Simulation summary

| crystal | space group | system | method | result |
|---|---|---|---|---|
| PbSnSTe | P2₁/m, no. 11 | (010) surface plane, thickness t = 10.8 Å | PET-OMAD-S (machine-learned potential) | surface formation energy 0.41 J/m² |
| V7W6 | R-3m | - | HSE06 | theoretical bandgap 0.00 eV |
| HfZr2TiN4 | P4mm | (110) surface, 4.5 Å film | HSE06 | density of states N(E) averaged over approximately E_F ± 0.2 eV 0.384 states/eV per atom |
| Mo₂ReS₅Te | Cm, no. 8 | - | HSE06+D3(BJ) | density of states N(E) averaged over approximately E_F ± 0.2 eV 0.260 states/eV per atom |
| V₅Se₄ | I4/m, no. 87 | point defect Sb_{V} (12-fold site), substitution level 1/15 | HSE06 | substitution energy 3.37 eV |
| Pb₄CdSe₂Te₃ | Cm, no. 8 | point defect Te_{Pb}× (site 1 of 4), simulation box of 30 atoms | r2SCAN | theoretical largest energy gap near the Fermi level 0.599 eV; theoretical HOMO-LUMO energy gap ΔE_HL 0.599 eV |
| Nb2TiMoC4 | I-4m2 | (100) surface, 11.0 Å film | r2SCAN | theoretical bandgap 0.00 eV |
| Sr₂MgAu₄Ge₃ | P4̄m2, no. 115 | point defect Ag_{Au} (site 1 of 3), substitution level 1/16 | TM | density of states N(E) averaged over approximately E_F ± 0.4 eV 0.400 states/eV per atom |